First-principles data

TaWCr2 [Fm-3m]
functional: PBEsol
formation energy from the elements: 0.0 eV/atom

Sn3S4Se2 [R3, no. 146], two-dimensional structure, 1 monolayer
functional: LDA
formation energy from the elements: -0.4 eV/atom